DFT results

According to PBEsol, wurtzite ZnO alloyed with Mg at 16.7% of the cation sites ((0001) film, equibiaxial strain -1%, one SQS realization (Zn₄₀Mg₈O₄₈), single polarization domain) (remark: not checked against measurements) has an elastic constant C11 of 202 GPa, an elastic constant C12 of 124 GPa, an elastic constant C13 of 110 GPa, an elastic constant C33 of 224 GPa and an elastic constant C44 of 36 GPa.
According to HSE06, a fluorine–fluorine defect pair (F(O)–Fᵢ) in baddeleyite-type hafnium oxide (lowest formation energy configuration for each q) (remark: the supercell may bias an open shell's anisotropy; not checked against measurements) has a change in formation energy at a hydrostatic volume change of -1.5% (charge -1, Fermi level at the valence band top) of 79 meV, a change in formation energy at a hydrostatic volume change of +1.5% (charge -1, Fermi level at the valence band top) of -53 meV, a change in formation energy at -2% biaxial strain in the (001) plane (charge -1, Fermi level at the valence band top) of 108 meV, a change in formation energy at +2% biaxial strain in the (001) plane (charge -1, Fermi level at the valence band top) of -112 meV, a change in formation energy at -1% strain under uniaxial stress along [100] (charge -1, Fermi level at the valence band top) of 28 meV and a change in formation energy at +1% strain under uniaxial stress along [100] (charge -1, Fermi level at the valence band top) of -35 meV.
According to r2SCAN, La₄RuCd (space group F-43m) has a lattice constant a of 14.211 Å.
At the ωB97M-V//ωB97X-D3(BJ) level, the gas-phase ion-pair formation e⁻ + AlMe2(acac) → AlMe(acac)⁺ + CH3⁻ + e⁻ (acac: acetylacetonato) (remark: not checked against measurements) shows a thermochemical threshold energy at 0 K of 8.57 eV.
At the LAK on r2SCAN geometries level, an O atom (bonded to 2 In and 1 Ga; 3.30 Å from the defect) at an O vacancy holding one H (charge +1; as H on metal; the missing O was bonded to 1 In and 3 Zn; nearest metals Zn at 1.8 Å, In at 2.1 Å, Zn at 2.3 Å, Zn at 2.5 Å and Zn at 3.6 Å) in amorphous 1:1:2 indium-gallium-zinc oxide (remark: such values missed their lab check; a learned potential made the glass) shows a quadrupole coupling C_Q of ¹⁷O of 5.73 MHz.
According to r2SCAN, an extra Li atom in amorphous AlN (charge +1, Fermi level at mid-gap, mean over cells' lowest sites) (remark: not checked against measurements; a learned potential made the glass) has a solution energy (against bulk Li) of -0.73 eV and a solution energy (against a free Li atom) of -2.30 eV.
At the r2SCAN + Boltzmann transport with a constant mean free path level, rock-salt tantalum nitride (crystal structure from r2SCAN) (remark: this method missed its lab check; the lattice has imaginary phonons at 295 K in one or more functionals) shows an ordinary weak-field Hall coefficient at 295 K (negative if electron-like) of -0.457 ×10⁻¹⁰ m³/C.
At the optB88-vdW//r2SCAN+rVV10 level, the reaction O-[C2H6ClSi]* + HfCl4 → O-HfCl3* + [C2H6ClSi]Cl at a full inhibitor layer of dichlorodimethylsilane (bound by SiMe2Cl2 + H* → SiC2H6Cl* + HCl; 2.8 per nm²) on a-SiO₂ slab with 4.1 surface OH per nm² (1.45 nm² supercell) (remark: not checked against measurements; one patch of a glass that a learned potential made; the slab has a lower form) shows a transition-state energy (relative to the separated reactants) of 1.28 eV, an activation barrier (from the adsorbed state) of 1.88 eV, a reaction energy (from the separated reactants to the adsorbed products) of -0.02 eV and a reaction energy (from the separated reactants to the separated products) of 0.39 eV.